Computed values

4H-SiC (space group #186), substitutional Ga impurity at the Si site paired with antisite Si on the C sublattice, polytype 4H, total charge Q = 0, local symmetry Cs by r2SCAN => mean Si–Si distance (defect Si to 3 neighbours) 2.150 angstrom, total spin magnetic moment 1 μB